Ru4Sc3Y2 (I4/mmm, No. 139)
functional: r²SCAN
E_f: -0.46 eV atom⁻¹

PPbS2Ta2 (P-6m2, No. 187)
functional: r²SCAN
E_f: -1.01 eV atom⁻¹

orthorhombic strontium digermanide
functional: r2SCAN+rVV10
E_f: -0.57 eV atom⁻¹

Mg24O32PdV3Zn4 (Immm, No. 71)
functional: r2SCAN+U
E_f: -2.68 eV atom⁻¹

B2GaMoTa (Pmmn, No. 59)
functional: r²SCAN
E_f: -0.55 eV atom⁻¹

YAl3I12 (R3c)
functional: r2SCAN+rVV10
E_f: -0.88 eV atom⁻¹

BaO9Ra2Ru2Sr (P63/mmc, No. 194)
functional: r²SCAN
E_f: -2.30 eV atom⁻¹

La6NbO12 (R-3, No. 148)
functional: r²SCAN
E_f: -3.48 eV atom⁻¹

KSbTe2 (R-3m)
functional: r²SCAN
E_f: -0.62 eV atom⁻¹

CaZn3Al2 (P6/mmm)
functional: r²SCAN
E_f: -0.20 eV atom⁻¹

CdMgS4Si (I-4, No. 82)
functional: r2SCAN+rVV10
E_f: -1.03 eV atom⁻¹

AlK3Te3 (P21/c, No. 14)
functional: r2SCAN+rVV10
E_f: -1.12 eV atom⁻¹

Ta3Ru8Al5 (Pm-3m)
functional: r²SCAN
E_f: -0.81 eV atom⁻¹

strontium indate (SrIn2O4) (Pnma, No. 62)
functional: HSE06
E_f: -2.01 eV atom⁻¹

Mg12TcTe16Zn3 (I-43m, No. 217)
functional: r²SCAN
E_f: -0.84 eV atom⁻¹

stannite CuGaSe4Zn2 (I-42m, No. 121)
functional: HSE06
E_f: -0.75 eV atom⁻¹